[scalar-relativistic LDA] free pair of neutral oxygen and gallium atoms, lowest electronic state found, relative to the separate atoms (remark: not checked against measurements): interaction energy (0.9 Å apart) = 53.01 eV, interaction energy (1 Å apart) = 28.67 eV, interaction energy (1.1 Å apart) = 13.59 eV, interaction energy (1.2 Å apart) = 4.525 eV, interaction energy (1.3 Å apart) = -0.725 eV, interaction energy (1.4 Å apart) = -3.605 eV
[scalar-relativistic r²SCAN] free pair of neutral aluminum and zirconium atoms, lowest electronic state found, relative to the separate atoms (remark: not checked against measurements; r2SCAN's free Zr atom has a configuration that isn't the lowest in CCSD(T)): interaction energy (0.9 Å apart) = 155.7 eV, interaction energy (1 Å apart) = 106.0 eV, interaction energy (1.1 Å apart) = 70.98 eV, interaction energy (1.2 Å apart) = 46.75 eV, interaction energy (1.3 Å apart) = 30.65 eV, interaction energy (1.4 Å apart) = 20.16 eV
[scalar-relativistic CCSD(T)] an isolated pair of neutral Al and W atoms, lowest electronic state found, relative to the separate atoms (remark: not checked against measurements; lacks spin-orbit coupling, which matters here): interaction energy (0.9 Å apart) = 179.6 eV, interaction energy (1 Å apart) = 116.1 eV, interaction energy (1.1 Å apart) = 74.96 eV, interaction energy (1.2 Å apart) = 48.30 eV, interaction energy (1.3 Å apart) = 31.43 eV, interaction energy (1.4 Å apart) = 20.66 eV
[scalar-relativistic Hartree-Fock] free pair of neutral helium and nickel atoms, lowest electronic state found, relative to the separate atoms (remark: not checked against measurements): interaction energy (0.6 Å apart) = 69.65 eV, interaction energy (0.7 Å apart) = 42.49 eV, interaction energy (0.8 Å apart) = 26.68 eV, interaction energy (0.9 Å apart) = 17.18 eV, interaction energy (1 Å apart) = 11.19 eV, interaction energy (1.1 Å apart) = 7.459 eV
[scalar-relativistic ωB97M-V] an isolated pair of neutral Al and Ga atoms, lowest electronic state found, relative to the separate atoms (remark: not checked against measurements): interaction energy (1.8 Å apart) = 1.820 eV, interaction energy (2 Å apart) = -0.088 eV, interaction energy (2.2 Å apart) = -0.913 eV
[scalar-relativistic CCSD(T)] free pair of neutral iron and tin atoms, lowest electronic state found, relative to the separate atoms (remark: not checked against measurements): interaction energy (0.8 Å apart) = 380.9 eV, interaction energy (1 Å apart) = 159.7 eV, interaction energy (1.1 Å apart) = 103.6 eV, interaction energy (1.4 Å apart) = 28.03 eV, interaction energy (1.6 Å apart) = 11.47 eV, interaction energy (2 Å apart) = 0.475 eV
[scalar-relativistic LDA] free pair of neutral selenium and thallium atoms, lowest electronic state found, relative to the separate atoms (remark: not checked against measurements): interaction energy (0.8 Å apart) = 606.6 eV, interaction energy (0.9 Å apart) = 371.3 eV, interaction energy (1 Å apart) = 229.1 eV
[scalar-relativistic PBE0] free pair of neutral neon and copper atoms, lowest electronic state found, relative to the separate atoms (remark: not checked against measurements): interaction energy (0.15 Å apart) = 9818.8 eV, interaction energy (0.2 Å apart) = 5584.4 eV, interaction energy (0.25 Å apart) = 3525.3 eV, interaction energy (0.3 Å apart) = 2370.0 eV, interaction energy (0.35 Å apart) = 1591.2 eV, interaction energy (0.4 Å apart) = 1092.8 eV
[scalar-relativistic r²SCAN] free pair of neutral platinum and gold atoms, lowest electronic state found, relative to the separate atoms (remark: not checked against measurements): interaction energy (0.45 Å apart) = 8063.2 eV, interaction energy (0.5 Å apart) = 5590.0 eV, interaction energy (0.6 Å apart) = 2888.9 eV, interaction energy (0.7 Å apart) = 1609.6 eV, interaction energy (0.8 Å apart) = 934.7 eV, interaction energy (0.9 Å apart) = 559.8 eV
[scalar-relativistic LDA] free pair of neutral silicon and gallium atoms, lowest electronic state found, relative to the separate atoms (remark: not checked against measurements): interaction energy (0.5 Å apart) = 847.4 eV, interaction energy (0.6 Å apart) = 491.4 eV, interaction energy (0.7 Å apart) = 280.0 eV, interaction energy (0.8 Å apart) = 163.0 eV, interaction energy (0.9 Å apart) = 99.12 eV, interaction energy (1 Å apart) = 62.82 eV
[scalar-relativistic PBE0] free pair of neutral silicon and cobalt atoms, lowest electronic state found, relative to the separate atoms (remark: not checked against measurements): interaction energy (0.2 Å apart) = 7234.9 eV, interaction energy (0.25 Å apart) = 4609.5 eV, interaction energy (0.3 Å apart) = 3010.2 eV, interaction energy (0.35 Å apart) = 2034.1 eV, interaction energy (0.4 Å apart) = 1422.7 eV, interaction energy (0.45 Å apart) = 1021.2 eV
[scalar-relativistic PBE0] free pair of neutral boron and silicon atoms, lowest electronic state found, relative to the separate atoms (remark: not checked against measurements): interaction energy (1.3 Å apart) = 4.176 eV, interaction energy (1.4 Å apart) = 1.177 eV, interaction energy (1.5 Å apart) = -0.828 eV, interaction energy (1.6 Å apart) = -2.250 eV